Computed values

| Formula | System | Method | Remark | ¹¹⁵In quadrupolar coupling constant C_Q [MHz] |
|---|---|---|---|---|
| low-density amorphous InGaZnO<sub>4</sub> (5.24 g/cm³) | In atom (bonded to 6 O; to 5 O without the defect; 2.72 Å from the defect) at interstitial H (charge -1; as a hydroxyl; nearest metals Zn at 2.4 Å, Ga at 2.6 Å, In at 2.6 Å, In at 2.7 Å and Ga at 2.9 Å) | HSE06 on r2SCAN geometries | such values missed their lab check, which had only other elements; a learned potential made the glass; metals trap two of the electrons, and in HSE06 such forms are almost never as stable as charge +1 | 187 |